{"formula": "bare C54-TiSi2(001)", "case": "surface Ti atom (bonded to 8 Si, and to F of the adsorbate; 0.1 Å above the adsorbate-free surface's top heavy atom; one of 2 alike) beside reacted hexafluorobutadiene (split into C4F3 (on Si and Ti) and 3 × F (on Ti)), coverage 0.64 per nm²", "xc": "RPBE ΔSCF on r2SCAN+rVV10 geometries", "remark": "its lab check passed, but had no case like this; the thin slab distorts; the surface is metastable, as it has a lower form; other products may be lower", "titanium 2p3/2 core-electron binding energy shift (ΔCEBE) from the same level in the substrate [eV]": 1.04}
{"formula": "bare TiN(100)", "case": "surface Ti atom (bonded to 5 N, and to O of the adsorbate; 0.5 Å above the adsorbate-free surface's top heavy atom; one of 3 alike) beside reacted O3 (split into 3 × O (on Ti)), coverage 0.86 per nm²", "xc": "PBEsol ΔSCF on r2SCAN+rVV10 geometries", "remark": "its lab check passed, but had no case like this; other products may be lower", "titanium 2p3/2 core-electron binding energy shift (ΔCEBE) from the same level in the substrate [eV]": 0.00}